With HSE06, we obtain for Te substituting for Cl in K2MgCl2I2 (I4/mmm) (1 in 10) a calculated widest gap in the density of states around E_F of 2.328 eV, a calculated energy gap between occupied and unoccupied states of 1.558 eV, a total spin moment per cell of 1 μB and a maximum local spin moment of 0.489 μB.